With r2SCAN+rVV10, we obtain for HfCl4 adsorbed on a full inhibitor layer of ethanethiol (bound by EtSH + OH* → C2H5S* + H2O; 3.3 per nm²), less one molecule per cell, on amorphous HfO2 with 6.7 OH per 100 Å² of surface (1.19 nm² cell) (remark: one patch of a glass that a learned potential made) a shortest distance from the molecule's Cl to the surface's Hf of 2.78 Å, a shortest distance from the molecule's Hf to the surface's O of 2.11 Å, a height of the precursor's Hf above the undisturbed layer's top heavy atom of -2.4 Å and a net Bader charge of the adsorbed molecule of -0.13 e.